Q: What does r²SCAN give for an O interstitial in InGaZnO4 (P2/m, monoclinic) (ordered rows of Ga and Zn, defect charge +1, C1 (pseudo-Cs) symmetry)?
A: The bond length r(O–O) in the defect center is 1.343 Å and the total magnetic moment (spin contribution) is 1 μ_B.

Task: estimate the PBEsol at r²SCAN's lattice result for an O interstitial in quartz (SiO2) (P3221, trigonal) (charge state 0, C1 symmetry).
Answer: bond length r(O–O) in the defect center 1.472 Å